DFT results

According to scalar-relativistic r²SCAN, an isolated pair of neutral Cr and Ge atoms (lowest electronic state found, relative to the separate atoms) (remark: not checked against measurements) has an interaction energy ΔE$_{int}$ at 1.2 Å of 39.77 eV, an interaction energy ΔE$_{int}$ at 1.3 Å of 24.68 eV, an interaction energy ΔE$_{int}$ at 1.4 Å of 15.20 eV, an interaction energy ΔE$_{int}$ at 1.5 Å of 9.128 eV, an interaction energy ΔE$_{int}$ at 1.6 Å of 5.190 eV and an interaction energy ΔE$_{int}$ at 1.8 Å of 0.986 eV.